Computed values

Compound, System, Theory, Remark, Result
one krypton atom on defect-free free-standing hexagonal bilayer SiO2, -, transition-state theory on RPBE-D3(0) on r²SCAN+rVV10 geometries, "not checked against measurements; rough, by a factor of ten or more; no tunnelling", "decadic logarithm of the sheet penetration rate (s⁻¹ per opening, from free gas at 1 bar, 25 °C) -32.2; decadic logarithm of the sheet penetration rate (s⁻¹ per opening, from free gas at 1 bar, 400 °C) -11.1"
single Br atom on freestanding 1L h-BN with one V_B defect, -, transition-state theory on RPBE-D3(0) on r²SCAN+rVV10 geometries, "not checked against measurements; the atom probably desorbs more easily than it passes; rough, by a factor of ten or more; no tunnelling", log10 of the jump frequency in s⁻¹ from the landing site over the through-membrane barrier at 25 °C -27.8; log10 of the jump frequency in s⁻¹ from the landing site over the through-membrane barrier at 400 °C -5.7
"isolated krypton atom on freestanding graphene with a one-ring, six-atom nanopore whose 6 rim carbons are replaced by oxygen", -, transition-state theory on RPBE-D3(0) on r²SCAN+rVV10 geometries, "not checked against measurements; rough, by a factor of ten or more; no tunnelling", "decadic logarithm of the sheet penetration rate (s⁻¹ per opening, from free gas at 1 bar, 25 °C) -11.3; decadic logarithm of the sheet penetration rate (s⁻¹ per opening, from free gas at 1 bar, 400 °C) -1.7"
isolated N atom on a free-standing pristine graphene sheet, -, transition-state theory on RPBE-D3(0) on r²SCAN+rVV10 geometries, "not checked against measurements; bonds of the sheet break open; the atom probably desorbs more easily than it passes; rough, by a factor of ten or more; no tunnelling", log10 of the jump frequency in s⁻¹ from the landing site over the through-membrane barrier at 25 °C -58.5; log10 of the jump frequency in s⁻¹ from the landing site over the through-membrane barrier at 400 °C -18.5
one Ne atom on free-standing pristine hexagonal bilayer SiO2, -, transition-state theory on rev-vdW-DF2 on r²SCAN+rVV10 geometries, "not checked against measurements; rough, by a factor of ten or more; no tunnelling", "decadic logarithm of the sheet penetration rate (s⁻¹ per opening, from free gas at 1 bar, 25 °C) 1.9; decadic logarithm of the sheet penetration rate (s⁻¹ per opening, from free gas at 1 bar, 400 °C) 4.5"
"isolated helium atom on freestanding graphene with a one-ring, six-atom nanopore whose 6 rim carbons are replaced by nitrogen", -, transition-state theory on RPBE-D3(0) on r²SCAN+rVV10 geometries, "not checked against measurements; rough, by a factor of ten or more; no tunnelling", "decadic logarithm of the sheet penetration rate (s⁻¹ per opening, from free gas at 1 bar, 25 °C) 5.9; decadic logarithm of the sheet penetration rate (s⁻¹ per opening, from free gas at 1 bar, 400 °C) 6.9"
one Kr atom on free-standing monolayer h-BN with a four-atom hole (one N and its three neighbours) whose 6 rim atoms are replaced by O, -, transition-state theory on HSE06-D3(BJ) on r²SCAN+rVV10 geometries, "not checked against measurements; rough, by a factor of ten or more; no tunnelling", "decadic logarithm of the sheet penetration rate (s⁻¹ per opening, from free gas at 1 bar, 25 °C) -30.0; decadic logarithm of the sheet penetration rate (s⁻¹ per opening, from free gas at 1 bar, 400 °C) -10.1"
one Ar atom on free-standing monolayer h-BN with a ten-atom hole (two fused rings) whose 8 rim atoms each carry one H, "the relaxed defect's two sides differ, and one is called the upper", transition-state theory on RPBE-D3(0) on r²SCAN+rVV10 geometries, "not checked against measurements; rough, by a factor of ten or more; no tunnelling", "decadic logarithm of the sheet penetration rate (s⁻¹ per opening, from free gas at 1 bar, 25 °C) 5.6; decadic logarithm of the sheet penetration rate (s⁻¹ per opening, from free gas at 1 bar, 400 °C) 6.1"
one neon atom on defect-free free-standing single-layer hexagonal BN, -, transition-state theory on HSE06-D3(BJ) on r²SCAN+rVV10 geometries, "not checked against measurements; bonds of the sheet break open; rough, by a factor of ten or more; no tunnelling", "decadic logarithm of the sheet penetration rate (s⁻¹ per opening, from free gas at 1 bar, 25 °C) -204.7; decadic logarithm of the sheet penetration rate (s⁻¹ per opening, from free gas at 1 bar, 400 °C) -87.3"
one Br atom on free-standing graphene with a six-atom hole (one ring) whose 6 rim atoms are replaced by O, -, transition-state theory on HSE06-D3(BJ) on r²SCAN+rVV10 geometries, "not checked against measurements; the atom probably desorbs more easily than it passes; rough, by a factor of ten or more; no tunnelling", log10 of the jump frequency in s⁻¹ from the landing site over the through-membrane barrier at 25 °C -8.5; log10 of the jump frequency in s⁻¹ from the landing site over the through-membrane barrier at 400 °C 2.7
"single HF molecule on a free-standing nanoporous h-BN monolayer (one N and its three nearest neighbours removed, 6 pore-edge atoms substituted by O)", -, transition-state theory on HSE06-D3(BJ) on r²SCAN+rVV10 geometries, "not checked against measurements; rough, by a factor of ten or more; no tunnelling", "decadic logarithm of the sheet penetration rate (s⁻¹ per opening, from free gas at 1 bar, 25 °C) 1.1; decadic logarithm of the sheet penetration rate (s⁻¹ per opening, from free gas at 1 bar, 400 °C) 3.5"
one oxygen atom on defect-free free-standing single-layer hexagonal BN, -, transition-state theory on r²SCAN+rVV10, "not checked against measurements; bonds of the sheet break open; the atom probably desorbs more easily than it passes; rough, by a factor of ten or more; no tunnelling", "log10 of the jump frequency in s⁻¹ from the landing site over the through-membrane barrier at 25 °C -50.1; log10 of the prefactor for crossing the barrier through the sheet in s⁻¹ (from where it lands, 25 °C) 12.7; log10 of the jump frequency in s⁻¹ from the landing site over the through-membrane barrier at 400 °C -14.9; log10 of the prefactor for crossing the barrier through the sheet in s⁻¹ (from where it lands, 400 °C) 12.9"
single NO molecule on pristine unsupported hexagonal BL SiO2, -, transition-state theory on r²SCAN+rVV10, "not checked against measurements; rough, by a factor of ten or more; no tunnelling", "decadic logarithm of the sheet penetration rate (s⁻¹ per opening, from free gas at 1 bar, 25 °C) -2.7; log10(prefactor/s⁻¹) for single-pore barrier crossing from the gas (p = 1 bar, T = 25 °C) 3.9; decadic logarithm of the sheet penetration rate (s⁻¹ per opening, from free gas at 1 bar, 400 °C) 1.6; log10(prefactor/s⁻¹) for single-pore barrier crossing from the gas (p = 1 bar, T = 400 °C) 4.5"
one H2 molecule on free-standing graphene with a divacancy, -, transition-state theory on RPBE-D3(0) on r²SCAN+rVV10 geometries, "not checked against measurements; the molecule can also react with the sheet; rough, by a factor of ten or more; no tunnelling", "decadic logarithm of the sheet penetration rate (s⁻¹ per opening, from free gas at 1 bar, 25 °C) -73.8; decadic logarithm of the sheet penetration rate (s⁻¹ per opening, from free gas at 1 bar, 400 °C) -29.2"
one Xe atom on free-standing graphene with a ten-atom hole (two fused rings) whose 8 rim atoms each carry one H, -, transition-state theory on HSE06-D3(BJ) on r²SCAN+rVV10 geometries, "not checked against measurements; rough, by a factor of ten or more; no tunnelling", "decadic logarithm of the sheet penetration rate (s⁻¹ per opening, from free gas at 1 bar, 25 °C) -7.9; decadic logarithm of the sheet penetration rate (s⁻¹ per opening, from free gas at 1 bar, 400 °C) -0.1"
one He atom on free-standing pristine monolayer 1H-MoS2, -, transition-state theory on rev-vdW-DF2 on r²SCAN+rVV10 geometries, "not checked against measurements; rough, by a factor of ten or more; no tunnelling", "decadic logarithm of the sheet penetration rate (s⁻¹ per opening, from free gas at 1 bar, 25 °C) -84.7; decadic logarithm of the sheet penetration rate (s⁻¹ per opening, from free gas at 1 bar, 400 °C) -33.8"